Computed values

Within r2SCAN+rVV10, the etch step (*O)2TiF2 + HCl(g) → (*O)TiClF2 + *OH (HCl breaking the Ti-O back bond; once the site has reacted with 1 HF; Ti in place of the reacting Si atom; the site also has a dative bond to *OH) on α-cristobalite SiO2(101) surface with 4.9 single silanols/nm² (1.63 nm² cell) is found to have an E_HOMO − E_vac of the slab before reaction of -8.30 eV, an energy of the lowest unoccupied state of the initial slab, referenced to vacuum of -3.74 eV and a change in outward dipole moment per cell from the initial surface to the adsorbed products of 0.18 e Å.